Computed values

We ran DFT (r2SCAN) on the Sn2PbAu2Mg(11-20) surface (space group R3m) (4.6 Å film) (remark: doubtful) and found that its DOS near EF (about ±0.2 eV) is 0.419 states/eV per atom.

We ran DFT (LDA) on the rock salt InN(0 0 1) surface (space group Fm-3m) (11.6 Å film) (remark: doubtful) and found that its DOS near EF (about ±0.2 eV) is 0.085 states/eV per atom.